Simulation summary

r2SCAN meta-GGA gives GeVTe₆ in C2/m, no. 12 a computed smallest direct gap of 0.54 eV. r2SCAN meta-GGA gives yttrium manganese germanide (YMnGe) in Pnma, no. 62 a largest local moment of 3.85 Bohr magnetons, a magnetic polarization J of 0.00 T, a Fermi-level spin polarization magnitude of 0.00 % and a min(E_non-FM) − EFM of -73 meV per magnetic atom. r2SCAN+rVV10 gives the (110) surface plane of silver zinc gallium sulfide (AgZnGaS₃) in I4̄2d, no. 122 a surface energy per unit area of 0.60 J/m2. r2SCAN meta-GGA predicts that lithium barium tantalum nitride (Li₃Ba₂TaN₄) in C2/c, no. 15 has a computed energy gap of 2.83 eV. r2SCAN meta-GGA gives copper nickel oxide (CuNi₂O₄) in Fd3̄m, no. 227 a V/N of 9.5 Å^3/atom. the study of a defect (r2SCAN, along one configuration coordinate) gives a Fe substitutional on Al in yttrium aluminum nitride (YAl₇N₈) in Cm, no. 8 a defect emission linewidth (FWHM) at room temperature of 0.54 eV and a total Huang-Rhys (HR) factor of the defect centre of 8.6. PBE0 predicts that titanium niobium oxide (Ti₂NbO₆) in P4₂/mnm, no. 136 has a net spin moment of 0.00 μB per atom. r2SCAN+U+rVV10 predicts that the (114) scheelite-type EuMoO₄ surface has a surface energy per unit area of 0.85 J/m2. r2SCAN+rVV10 gives lanthanum nickel iodide (La₂Ni₂I) in P6₃/mmc, no. 194 a calculated density of 6.75 g/cm^3, an energy relative to competing phases of 9 meV atom⁻¹, an energy of cohesion of 4.71 eV atom⁻¹ and a density of states at the Fermi level of 0.80 per eV per atom. HSE06 with spin-orbit coupling where it matters, at 300 K gives magnesium zirconium nitride (MgZrN₂) in I4₁/amd, no. 141 a conduction-band DOS effective mass from HSE06 of 0.38 m₀. r2SCAN meta-GGA gives the (010) surface of La2AgN in Cmcm a surface energy per unit area of 0.85 J/m2. r2SCAN+rVV10 predicts that cesium indium arsenide (Cs₃InAs₂) in Ibam, no. 72 has a modulus of rigidity of 9 GPa and a Young's modulus E of 22 GPa.